At the PET-OMAD-S (machine-learned potential) level, the hafnium zirconium tantalum nitride HfZr2TaN4 in No. 156 shows an atomic volume of 11.3 Å³ per atom. According to DFT-PBE, NaFeMnO4 in Imma (-1.5% uniaxial strain along [001]) has an atomic volume of 11.3 Å³ per atom. At the PET-OMAD-S (machine-learned potential) level, the scandium aluminum indium nitride ScAlIn2N4 in No. 10 (under biaxial strain of -2% in the (001) plane) shows an atomic volume of 10.9 Å³ per atom. According to DFT-r2SCAN, the potassium scandium hafnium oxide KScHf2O6 in No. 38 has an atomic volume of 13.6 Å³ per atom.